- the aqueous cleavage of the Ge-O bond of GeH3-OH by HF with H3O⁺, 3 further explicit waters, etchant at 1 mol/L, its parts already together, associative path: PBE0-D3(BJ)/SMD//B3LYP-D4 (remark: this method missed its lab check) G_rel of the reactant complex (RC) at 25 °C, with the infinitely separated reactants set to zero 13.0 kJ/mol, free energy of the adduct intermediate relative to the isolated reactants at 25 °C 10.3 kJ/mol, Gibbs free energy change ΔG on going from the separated reactants to the second TS (Ge–O scission) at 25 °C 13.5 kJ/mol, ΔG(separated reactants → product complex) at 25 °C 2.9 kJ/mol
- attack of aqueous F⁻, accompanied by NH4⁺, on SiO2 (modeled by the Si(OH)2F-OSi(OH)3 cluster) with rupture of the Si–O bond, 3 further explicit waters, etchant at 1 mol/L, its parts already together, associative path: PBE0-D3(BJ)/SMD//B3LYP-D4 (remark: this method missed its lab check) G_rel of the reactant complex (RC) at 25 °C, with the infinitely separated reactants set to zero -13.3 kJ/mol, G_rel of the 1st TS (forming Si–F bond, 25 °C, zero at separated reactants) 18.5 kJ/mol, free energy of the adduct intermediate relative to the isolated reactants at 25 °C -3.3 kJ/mol, Gibbs free energy change ΔG on going from the separated reactants to the second TS (Si–O scission) at 25 °C 47.0 kJ/mol, ΔG(separated reactants → product complex) at 25 °C 6.2 kJ/mol
- splitting of Si(OH)3-H at the Si-H bond by F⁻ under aqueous conditions, 3 further explicit waters, etchant at 1 mol/L, associative path: r2SCAN-D4/SMD//B3LYP-D4 (remark: this method missed its lab check) G_rel of the reactant complex (RC) at 25 °C, with the infinitely separated reactants set to zero 0.1 kJ/mol, G_rel of the 1st TS (forming Si–F bond, 25 °C, zero at separated reactants) 30.4 kJ/mol, Gibbs energy change from the separated reactants to the first intermediate (adduct) at 25 °C 24.7 kJ/mol, Gibbs free energy change ΔG on going from the separated reactants to the second TS (Si–H scission) at 25 °C 55.9 kJ/mol, Gibbs free energy of the second intermediate (bond cleaved, new group on the central atom) relative to the separated reactants at 25 °C 28.1 kJ/mol, ΔG(separated reactants → product complex) at 25 °C -71.0 kJ/mol
- oxidation of the Si–Sn linkage in the SiGeSn model compound SiH3–SnH3 with AcOOH in H2O, 3 further explicit waters, etchant at 1 mol/L, one-step oxidation: LC-ωPBE-D3(BJ)/SMD//B3LYP-D4 (remark: this method missed its lab check) G_rel of the reactant complex (RC) at 25 °C, with the infinitely separated reactants set to zero 22.7 kJ/mol, Gibbs energy of the transition state relative to the separated reactants (Si-O forms, Sn-O forms, Si-Sn breaks, O-O breaks and 2 H transfers, 25 °C) 122.1 kJ/mol, ΔG(separated reactants → product complex) at 25 °C -404.2 kJ/mol
- Si–O bond-breaking step in the wet etching of SiO2 (modeled by the Si(OH)3-OSi(OH)3 cluster) by aqueous HO2⁻ with retention of the etchant's O–O bond, 3 further explicit waters, etchant at 1 mol/L, associative path: ωB97M-V/SMD//B3LYP-D4 (remark: this method missed its lab check) G_rel of the reactant complex (RC) at 25 °C, with the infinitely separated reactants set to zero -23.5 kJ/mol, ΔG at 25 °C from the separated reactants to the first transition state (Si–O bond formation with hydrogen transfer) 16.6 kJ/mol, free energy of the adduct intermediate relative to the isolated reactants at 25 °C -5.4 kJ/mol, Gibbs free energy change ΔG on going from the separated reactants to the second TS (Si–O scission) at 25 °C 35.2 kJ/mol, ΔG(separated reactants → product complex) at 25 °C 3.9 kJ/mol
- Si–O bond-breaking step in the wet etching of SiO2 (modeled by the Si(OH)2F-OSi(OH)3 cluster) by aqueous HO2⁻ with retention of the etchant's O–O bond, 3 further explicit waters, etchant at 1 mol/L, associative path: LC-ωPBE-D3(BJ)/SMD//B3LYP-D4 (remark: this method missed its lab check) G_rel of the reactant complex (RC) at 25 °C, with the infinitely separated reactants set to zero -27.7 kJ/mol, G_rel of the 1st TS (forming Si–O bond, 25 °C, zero at separated reactants) 4.0 kJ/mol, free energy of the adduct intermediate relative to the isolated reactants at 25 °C -25.7 kJ/mol, Gibbs free energy change ΔG on going from the separated reactants to the second TS (Si–O scission) at 25 °C 28.1 kJ/mol, ΔG(separated reactants → product complex) at 25 °C -17.1 kJ/mol
- aqueous cleavage of the Sn-O bond of Sn(CH3)(OH)2-OSn(OH)2CH3 (a cluster model of a tin-oxo resist) by H2PO4⁻, 3 further explicit waters, etchant at 1 mol/L, a path on which the metal first binds the new group: r2SCAN-D4/SMD//B3LYP-D4 (remark: this method missed its lab check; includes the metal's uptake of water; the metal may hold too few waters; forms with a further bridge, which can be much lower, were left out) G_rel of the reactant complex (RC) at 25 °C, with the infinitely separated reactants set to zero -24.7 kJ/mol, G_rel of the 1st intermediate (intact bond, new metal-bound group other than H2O, T = 25 °C, referenced to separated reactants) -55.1 kJ/mol, ΔG(separated reactants → Int2) at 25 °C, with the bond still intact and a new ligand other than water on the metal -41.7 kJ/mol, Gibbs free energy change from the isolated reactants to transition state 3 (tin–oxygen bond scission) at 25 °C -12.1 kJ/mol, ΔG(separated reactants → product complex) at 25 °C -17.4 kJ/mol
- the aqueous oxidation of the Si-H bond of Si(GeH3)(SiH3)(OH)-H (a cluster model of SiGe) by HO2⁻, 3 further explicit waters, etchant at 1 mol/L, multistep oxidation: ωB97M-V/SMD//B3LYP-D4 (remark: this method missed its lab check) G_rel of the reactant complex (RC) at 25 °C, with the infinitely separated reactants set to zero -12.3 kJ/mol, G_rel of the 1st TS (forming Si–O bond, 25 °C, zero at separated reactants) 16.1 kJ/mol, free energy of the adduct intermediate relative to the isolated reactants at 25 °C -5.7 kJ/mol, G_rel of TS2 (H–O formation + Si–H scission + O–O scission + H transfer, 25 °C, zero at isolated reactants) 51.5 kJ/mol, ΔG(separated reactants → product complex) at 25 °C -448.3 kJ/mol
- the aqueous cleavage of the Si-Cl bond of Si(OH)3-Cl by water (helped by HF), 3 further explicit waters, etchant at 1 mol/L, direct path with no adduct: ωB97M-V/C-PCM//B3LYP-D4 (remark: this method missed its lab check) G_rel of the reactant complex (RC) at 25 °C, with the infinitely separated reactants set to zero 30.3 kJ/mol, relative Gibbs energy of the TS at 25 °C (Si-O formation, Si-Cl cleavage and 2 H transfers, separated reactants = 0) 52.9 kJ/mol, ΔG(separated reactants → product complex) at 25 °C -3.9 kJ/mol
- aqueous cleavage of the B-N bond of B(OH)2-NHBH2 (a cluster model of boron nitride) by water, 3 further explicit waters, in pure water, associative path: DLPNO-CCSD(T)/CBS//B3LYP-D4 plus ωB97M-V/SMD solvation (remark: this method missed its lab check) G_rel of the reactant complex (RC) at 25 °C, with the infinitely separated reactants set to zero 17.5 kJ/mol, G_rel of the 1st TS (forming B–O bond, 25 °C, zero at separated reactants) 53.9 kJ/mol, free energy of the adduct intermediate relative to the isolated reactants at 25 °C 45.3 kJ/mol, Gibbs free energy ΔG at 25 °C of the second transition state, involving cleavage of the B–N bond and 4 hydrogen transfers, referenced to infinitely separated reactants 113.5 kJ/mol, ΔG(separated reactants → product complex) at 25 °C -15.4 kJ/mol
- scission of the Si-N bond of SiH(OH)2-NHSiH3 (a Si3N4 model cluster) by HF2⁻ in aqueous solution, 3 further explicit waters, etchant at 1 mol/L, associative path: PBE0-D3(BJ)/SMD//B3LYP-D4 (remark: this method missed its lab check) G_rel of the reactant complex (RC) at 25 °C, with the infinitely separated reactants set to zero 10.5 kJ/mol, G_rel of the 1st TS (forming Si–F bond, 25 °C, zero at separated reactants) 50.0 kJ/mol, Gibbs energy change from the separated reactants to the first intermediate (adduct) at 25 °C 33.0 kJ/mol, ΔG(TS2, 2 H transfers) vs. separated reactants at 25 °C 53.2 kJ/mol, ΔG(IM2) relative to isolated reactants (adduct, T = 25 °C) 1.4 kJ/mol, ΔG(separated reactants → product complex) at 25 °C -24.6 kJ/mol
- H3PO4-induced splitting of In(OH)2(H2O)-NH2 (InN model cluster) at its In–N bond under aqueous conditions, 3 further explicit waters, etchant at 1 mol/L, a path on which the metal first binds the new group: ωB97M-V/SMD//B3LYP-D4 (remark: this method missed its lab check; includes the metal's uptake of water; the metal may hold too few waters) G_rel of the reactant complex (RC) at 25 °C, with the infinitely separated reactants set to zero -37.9 kJ/mol, G_rel of the 1st TS (forming In–O bond, 25 °C, zero at separated reactants) -31.2 kJ/mol, intermediate free energy referenced to the free reactants (bond not yet broken, entering group other than water bonded to the metal, 25 °C) -76.9 kJ/mol, Gibbs free energy change ΔG on going from the separated reactants to the second TS (In–N scission) at 25 °C -14.1 kJ/mol, ΔG(separated reactants → product complex) at 25 °C -49.4 kJ/mol
- the aqueous cleavage of the Ti-O bond of Ti(OH)3-OSi(OH)3 (a cluster model of a silicate of Ti) by HF2⁻, 3 further explicit waters, etchant at 1 mol/L, a path on which the metal first binds the new group: LC-ωPBE-D3(BJ)/SMD//B3LYP-D4 (remark: this method missed its lab check; includes the metal's uptake of water; the metal may hold too few waters; forms with a further bridge, which can be much lower, were left out) G_rel of the reactant complex (RC) at 25 °C, with the infinitely separated reactants set to zero -2.9 kJ/mol, G_rel of the 1st TS (forming Ti–F bond, 25 °C, zero at separated reactants) 14.1 kJ/mol, G_rel of the 1st intermediate (intact bond, new metal-bound group other than H2O, T = 25 °C, referenced to separated reactants) -29.5 kJ/mol, ΔG(separated reactants → transition state 2) for forming the Ti–F bond at 25 °C -9.5 kJ/mol, ΔG(separated reactants → Int2) at 25 °C, with the bond still intact and a new ligand other than water on the metal -50.7 kJ/mol, free energy of the third transition state (2 hydrogen transfers) relative to the isolated reactants at 25 °C -1.3 kJ/mol
- oxidation of the Si–Sn linkage in the SiGeSn model compound SiH2(OH)–SnH3 with AcOOH in H2O, 3 further explicit waters, etchant at 1 mol/L, multistep oxidation: PBE0-D3(BJ)/SMD//B3LYP-D4 (remark: this method missed its lab check) G_rel of the reactant complex (RC) at 25 °C, with the infinitely separated reactants set to zero 13.1 kJ/mol, Gibbs free energy of the first transition state (Si-O bond formation and 2 H transfers) relative to the separated reactants at 25 °C 56.4 kJ/mol, free energy of the adduct intermediate relative to the isolated reactants at 25 °C 55.6 kJ/mol, Gibbs free energy of TS2 (Sn–O bond formation, Si–Sn and O–O bond cleavage, H transfer) relative to the separated reactants at 25 °C 63.5 kJ/mol, ΔG(separated reactants → product complex) at 25 °C -431.3 kJ/mol
- aqueous-phase hydrolysis of the Sc-O linkage by water in the ScF2(H2O)-OSc(OH)2(H2O) cluster representing Sc2O3, 3 further explicit waters, in pure water, hydrolysis: r2SCAN-D4/SMD//B3LYP-D4 (remark: this method missed its lab check; includes the metal's uptake of water; the metal may hold too few waters; forms with a further bridge, which can be much lower, were left out) G_rel of the reactant complex (RC) at 25 °C, with the infinitely separated reactants set to zero -80.9 kJ/mol, Gibbs free energy of activation for Sc–O bond cleavage at 25 °C relative to the separated reactants -31.5 kJ/mol, ΔG(separated reactants → product complex) at 25 °C -49.3 kJ/mol
- Si-Si bond breaking in Si(OSiH3)3-SiH3 (cluster model of Si with a native oxide overlayer, etchant: HF2⁻, solvent: water), 3 further explicit waters, etchant at 1 mol/L, associative path: r2SCAN-D4/SMD//B3LYP-D4 (remark: this method missed its lab check) G_rel of the reactant complex (RC) at 25 °C, with the infinitely separated reactants set to zero 32.3 kJ/mol, G_rel of the 1st TS (forming Si–F bond, 25 °C, zero at separated reactants) 44.0 kJ/mol, Gibbs energy change from the separated reactants to the first intermediate (adduct) at 25 °C 33.1 kJ/mol, relative Gibbs energy of TS2 (Si-Si cleavage, 25 °C, separated reactants = 0) 76.6 kJ/mol, Gibbs free energy of the second intermediate (bond cleaved, new group on the central atom) relative to the separated reactants at 25 °C 48.9 kJ/mol, free energy of the third transition state (2 hydrogen transfers) relative to the isolated reactants at 25 °C 47.2 kJ/mol